When a Si vacancy near the HfO₂/Si(001) interface (3.1 Å deep in Si, interface 1, top HfO₂/Si(001) interface) is calculated with TASK (remark: one site in one model; includes a wider rearrangement of the stack; the carrier is trapped on other atoms nearby; its rebonding leaves an atom further out short of a bond; the same calculation in HSE06 missed its lab check), the +2/+1 CTL with respect to the VBM of Si is 0.49 eV.
When interstitial Si near the interface of HfO2/SiO2 on Si(001) (1.3 Å into the amorphous HfO2 from interface 2, the first interface of SiO2 with HfO2, bonded to 1 Hf + 3 O at charge +2, bonded to 3 O + 1 Si at charge 0) is calculated with DFT (r2SCAN) (remark: one site in one model; one charge is only metastable; the glass itself may hold the carrier; includes a wider rearrangement of the stack; its depth differs with its charge; the same calculation in HSE06 missed its lab check), the +1/0 CTL with respect to the VBM of Si is 0.94 eV.